crystal & method & remark & result \\
\hline
film of AgMg(110) on ZrO₂(1̄11) (baddeleyite structure) & r2SCAN+rVV10 with HSE06 band edges & - & n-type Schottky barrier height 1.06 eV \\
PaN(100) contact to AlF₃(011̄2) & r2SCAN+rVV10 with HSE06 band edges & this method failed a lab check: a barrier's change between two metals on one substrate & n-type Schottky barrier height 1.87 eV; p-type Schottky barrier height 8.87 eV \\